DFT results

Crystal & Case & Theory & Remark & Result \\
\hline
α-cristobalite SiO2(101) with 4.9 single Si-OH groups per nm² & reaction O-H* + Si(nPr)Cl3 → O-Si(nPr)Cl2* + HCl (first ligand exchange), surface supercell of 1.63 nm² & rev-vdW-DF2//r2SCAN+rVV10 & not checked against measurements & adsorption energy before reaction (negative if bound) -0.54 eV; reaction energy (from the separated reactants to the separated products) -0.42 eV; reaction energy (from the separated reactants to the separated products, at the best site found) -0.56 eV; reaction energy (from the separated reactants to the adsorbed products, before desorption) -0.88 eV; desorption energy of the gaseous product 0.47 eV \\
Si0.5Ge0.5(100)-(2×1), with one F on each dimer atom & etch step (*Si)SiF3 + HF(g) → *SiH + SiF4(g) (HF breaking the last Si-Si back bond; once the site has reacted with 2 F2), Si site starting with three Si–F bonds (1.56, 1.59, 1.60 Å) and one Si–Si bond (2.34 Å), 1.22 nm² periodic cell & HSE06-D3(BJ)//r2SCAN+rVV10 & not checked against measurements; one random arrangement of the alloy & adsorption energy before reaction (negative if bound) -0.41 eV; reaction energy (from the separated reactants to the separated products) -1.29 eV \\
Si(111) terminated with one H per outermost Si atom & etch step (*Si)GeCl3 + HF(g) → *SiH + GeCl3F(g) (HF breaking the last Ge-Si back bond), cell area 1.15 nm² & r2SCAN+rVV10 & not checked against measurements & adsorption energy before reaction (negative if bound) -0.27 eV; reaction energy (from the separated reactants to the separated products) 0.24 eV; reaction energy (from the separated reactants to the adsorbed products, before desorption) -0.01 eV; desorption energy of the gaseous product 0.24 eV \\